Simulation summary

compound  symmetry  case  functional  remark  result
CH3CHI on Cp-precovered Ru(0001) (1.9 Cp/nm²)  -  slab area 1.59 × 10⁻¹⁴ cm² per cell  optB88-vdW//rev-vdW-DF2  the same calculation in rev-vdW-DF2 missed its lab check on clean surfaces; an adsorbed state may be short-lived; the clean surface's cell may differ in width  ΔE_ads relative to the clean surface (positive = weaker adsorption) -0.01 eV
(0001) surface of β-Si3N4 with 6.0 NH2 nm⁻² and 6.0 NH nm⁻²  -  etch step (*N)2Si(OH)2 + H2O(g) + NH3(g) → (*N)Si(OH)3 + *NH + NH3(g) (H2O breaking the Si-N back bond, with NH3 as the proton's relay; once the site has reacted with 1 H2O; the site also has a dative bond to *NH2), periodic surface cell, 1.50 nm² in area  r²SCAN+rVV10  this method missed its lab check on barriers; a barrierless path may exist; a higher saddle may lie on the way; a lower path may exist; other bonds change too; the saddle covers only a later part of the step; the saddle covers only part of the step  energy barrier of the back reaction from the adsorbed products 3.57 eV
interstitial H near the interface of GeO2 on Ge(110)  -  5.6 Å into the amorphous GeO2 from interface 2, bonded to 1 O at charge +1, bonded to 1 O at charge -1  HISS  one site in one model; its rebonding leaves an atom further out short of a bond; the H stays a proton, with its electrons on the stack's own atoms; the same calculation in HSE06 missed its lab check  effective correlation energy U_eff at charge state 0 -0.40 eV
α-cristobalite SiO2(101) with 4.9 single silanols per nm²  -  reaction O-SiH2(SiH3)* + NH3 → O-SiH2(NH2)* + SiH4 (co-reactant's ligand exchange; following O-H* + Si3H8 → O-SiH2(SiH3)* + SiH4; the grafted Si is bonded to one O of the surface), 1.63 nm² cell  r²SCAN+rVV10  -  vibrational zero-point contribution to the energy barrier from the adsorbed state -0.03 eV; ΔE_ZPE of the TS, referenced to infinitely separated reactants 0.07 eV; ZPE(adsorbed pre-reaction complex) − ZPE(separated reactants) 0.09 eV; change in zero-point energy from isolated reactants to isolated products -0.04 eV
Mn at the coincidence interface of Ir(111) with two sheets of graphene  -  solute coverage of one atom per 0.83 nm², surface unit cells matched 13:16, relative rotation 13.9°, -0.5% and -0.5% strain on graphene  RPBE+D4  the same calculation in r2SCAN missed its lab check; an idealized interface, with no sites tried inside the graphene; its dispersion energy is unsure; its electronic state is unsure  solute-induced change in the work of separation per solute atom in the Rice-Wang model, solute on the Ir side after fracture (negative = embrittling) 0.00 eV
amorphous multicomponent oxide with In, Ga and Zn cations in a mole ratio of 2:1:1  -  O atom (bonded to 2 In, 1 Ga and 1 Zn; 2.60 Å from the defect) at an O vacancy holding one H (charge -1; as H on metal; the missing O was bonded to 1 In, 1 Ga and 1 Zn; nearest metals Ga at 1.5 Å, In at 1.8 Å, Zn at 2.1 Å, In at 3.6 Å and In at 3.6 Å)  LAK on r²SCAN geometries  such values missed their lab check; a learned potential made the glass; it may ionize in a larger cell; metals trap two of the electrons, and in HSE06 such forms are almost never as stable as charge +1  oxygen-17 quadrupolar coupling C_Q 3.21 MHz
a-Ga-Zn-O (cation ratio Ga:Zn = 1:1)  -  Zn atom (bonded to 5 O at 1.92 to 2.47 Å), quenched, defect-free, sample ID 7  LAK on r²SCAN geometries  such values missed their lab check; a learned potential made the glass  ⁶⁷Zn quadrupole coupling constant (C_Q) -28.8 MHz
amorphous In-Ga-Zn oxide (In:Ga:Zn = 1:1:2)  -  Zn atom (neighbours O at 1.88, 1.89 and 1.95 Å; nearest metal In at 2.95 Å; 2.12 Å from the defect) at an O vacancy (charge +2; the missing O was bonded to 1 Ga and 3 Zn; nearest metals Zn at 2.1 Å, Zn at 2.3 Å, Ga at 2.9 Å, Zn at 2.9 Å and Zn at 3.4 Å)  r²SCAN ΔSCF  not checked against measurements; a learned potential made the glass; without the cell's charged background, about 0.2 eV higher per unit of positive charge  zinc 2p core-level binding energy minus its mean value in the film without defects 0.68 eV
SiH3CH3* → CH3* + SiH3* step on a mixed Ni/Si-terminated NiSi(111) slab carrying 2.6 co-adsorbed PF3 per nm²  -  slab area 1.16 × 10⁻¹⁴ cm² per cell  RPBE//rev-vdW-DF2  the reactant is unbound in this method, so this means little  activation energy from the adsorbed reactant 1.84 eV
clean Cu(111) surface  -  Sb atom (in H2Sb; bonded to 2 H, and to 3 Cu of the surface) of reacted SbH3 (split into H2Sb (on Cu) and H (on Cu)), adsorbed at a surface density of 1.14 × 10¹⁴ per cm²  PBEsol ΔSCF on r²SCAN+rVV10 geometries  its lab check passed, but had no case like this; its calibration, in a metal, may not carry over; other products may be lower  Sb 3d5/2 BE (vs. EF, one-point calibration to experiment) 528.17 eV
GaN  F-43m  tensile axis ∥ [111], all other σij = 0  r²SCAN  -  true tensile stress at 1% strain 3.79 GPa; true tensile stress at 2.5% strain 9.26 GPa; true tensile stress at 5% strain 17.8 GPa; true tensile stress at 7.5% strain 25.3 GPa; true tensile stress at 10% strain 31.1 GPa; true tensile stress at 12.5% strain 34.4 GPa
aqueous oxidation of the Si-H bond of Si(CH3)3-H (a cluster model of hydrogen-rich SiC or SiCO) by HO2⁻  -  3 additional explicit water molecules, 1 M etchant, stepwise oxidation  ωB97M-V/SMD//B3LYP-D4  this method missed its lab check  Gibbs energy ΔG of the post-reactive complex relative to the reactants at infinite separation (25 °C) -425.3 kJ/mol
intermediate in the aqueous cleavage of the Si-O bond of Si(OSiH3)(OH)F-OSiH3 (a cluster model of SiO2) by OH⁻ with N(CH3)4⁺  -  3 further explicit waters, etchant at 1 mol/L, its parts already together, associative path; at this point: adduct  B3LYP-D4/C-PCM  -  distance between the central Si and the leaving O 1.746 Å
hydroxylated (-111) facet of m-ZrO2 bearing 2.3 terminal and 2.3 bridging OH groups plus 2.3 adsorbed H2O per nm²  -  surface O atom (bonded to H and Zr, and to Zn of the adsorbate; 0.3 Å below the adsorbate-free surface's top heavy atom) beside the adsorbed product of the step O-H* + ZnEt2 → O-ZnEt* + C2H6, adsorbed at a surface density of 0.75 × 10¹⁴ per cm²  r²SCAN ΔSCF on r²SCAN+rVV10 geometries  its lab check passed, but had no case like this; the product may have lower forms  O 1s BE (vs. E_vac of the adsorbate-free surface, one-point calibration to experiment) 536.22 eV; ΔBE(O 1s) vs. the substrate peak 1.71 eV; initial-state contribution to the O 1s core-level shift relative to the substrate peak 0.51 eV; O 1s XPS shift due to final-state effects, measured from the substrate's own peak 1.20 eV
(111) facet of In2O3 in the bixbyite structure, hydroxylated to 3.4 bridging OH per nm²  -  C atom (in C2H6In; bonded to 3 H and In; C-In 2.14 Å) of the adsorbed product of the step O-H* + InMe3 → O-InMe2* + CH4, adsorbed at a surface density of 0.56 × 10¹⁴ per cm²  r²SCAN+rVV10  the product may have lower forms  C–H bond length 1.09 Å; height above the topmost non-hydrogen atom of the adsorbate-free surface 2.2 Å
amorphous Ta2O5 with 4.7 OH groups per square nanometer  -  reaction O-Ti(NMe2)3* + H2O → O-Ti(NMe2)2(OH)* + HNMe2 (co-reactant's ligand exchange; following O-H* + Ti(NMe2)4 → O-Ti(NMe2)3* + HNMe2; the grafted Ti is bonded to two O and one OH of the surface), slab model with a 1.27 nm² lateral cell  ωB97M-V//r²SCAN+rVV10  r2SCAN+rVV10 missed its lab check on barriers; a barrierless path may exist; a higher saddle may lie on the way; a lower path may exist; one patch of a glass that a learned potential made; other bonds change too; the path ends above the lowest product, and the step's own rise may be far lower  overall reaction barrier, maximum energy rise from any state to a subsequent state, including product desorption 0.69 eV